Calculated properties

At the PET-OMat-S (machine-learned potential) level, tetragonal Mg2ZrCu in I4/mmm shows a bulk modulus of 67 GPa.

At the PET-MAD-S 1.6 (machine-learned potential) level, Cu4Ag2Al9 in C2/m shows a bulk modulus of 98 GPa.

At the GGA-PBEsol level, rhombohedral CaB2GeO6 in R-3 shows a bulk modulus of 137 GPa.

According to r²SCAN, tetragonal V5CrFe4 in P4/mmm (remark: doubtful) has a bulk modulus of 111 GPa.

At the r²SCAN level, tetragonal MgZnSe2 in I-42d shows a bulk modulus of 57 GPa.

At the PET-OMat-S (machine-learned potential) level, trigonal KYZnCl6 in P312 shows a bulk modulus of 16 GPa.

According to GGA-PBEsol, TlSe-type thallium indium disulfide in I4/mcm has a bulk modulus of 33 GPa.

At the PET-OMat-S (machine-learned potential) level, Zr3Ti3Sn2Si in P-62m shows a bulk modulus of 112 GPa.

According to PET-OMat-S (machine-learned potential), AgCu2Bi4 in R-3m has a bulk modulus of 56 GPa.

At the r²SCAN level, Ni3Li in Pmm2 shows a bulk modulus of 144 GPa.

At the GGA-PBEsol level, tetragonal La2Cu2S5 in P42/m shows a bulk modulus of 74 GPa.

According to r²SCAN, CsRb3P2F10 in Pmm2 has a bulk modulus of 20 GPa.

According to HSE12s+SOC, LuTaN2O in P4mm (at 10 GPa) has a bulk modulus of 197 GPa.

According to PBEsol+SOC, AuAgZn2 in Fm-3m has a bulk modulus of 132 GPa.

According to PET-OMat-S (machine-learned potential), tetragonal Ta5Mn4Fe in P4/mmm has a bulk modulus of 224 GPa.

At the CHGNet 0.3.0 (machine-learned potential) level, LiCoF4 in Cmmm (remark: not the ground state) shows a bulk modulus of 32 GPa.

At the GGA-PBEsol level, cubic barium titanium selenide (BaTiSe3) in Pm-3m shows a bulk modulus of 67 GPa.

At the EAM (force field) level, tetragonal CoPt2Pd2 in I4/mmm shows a bulk modulus of 240 GPa.

At the vdW-DF level, monoclinic antimony (Sb) in C2/m shows a bulk modulus of 23 GPa. Experimentally, Sb (trigonal, R-3m) has a bulk modulus of 38.7 GPa (single crystal, 298 K, Reuss value from single-crystal elastic constants).

At the GGA-PBEsol level, rhombohedral Cd2SeTe in R3m shows a bulk modulus of 46 GPa.

At the rev-vdW-DF2 level, 1T-MnTe2 in P-3m1 shows a bulk modulus of 33 GPa. In experiments on MnTe2 (pyrite, Pa-3), the bulk modulus is 32.4 GPa.

According to PET-OMat-S (machine-learned potential), rhombohedral Ca2Cu3As in R-3m has a bulk modulus of 60 GPa.

According to SevenNet-0 (machine-learned potential), monoclinic Fe5Ni4Si3 in C2/m (remark: doubtful: it relaxed to a cell whose proportions differ from the given one's by over 8%) has a bulk modulus of 194 GPa.

According to r²SCAN, orthorhombic vanadium monoselenide (VSe) in Cmcm has a bulk modulus of 85 GPa.